First-principles data

Compound, Space group, System, Theory, Result, measured
Ta2O5 (ditantalum pentoxide), Pmmn, "(010) surface plane, 19.7-Å-thick slab", GGA-PBE, conduction band minimum below the vacuum level 4.54 eV, Ta2O5 (phase not stated): electron affinity 3.2 eV
(11-20) hexagonal molybdenum monophosphide surface, -, 4.8-Å-thick slab, GGA-PBE, electron work function 4.71 eV, -
(001) PdBiSb surface, P-1, 12.6-Å-thick slab, WC, density of states N(E) averaged over approximately EF ± 0.2 eV 0.508 states/eV per atom, -
α-tungsten silicide, -, "neutral O_i, biaxially strained by -2.4% in the (001) plane, cell of 27 atoms", revPBE, density of states N(E) averaged over approximately EF ± 0.4 eV 0.203 states/eV per atom, -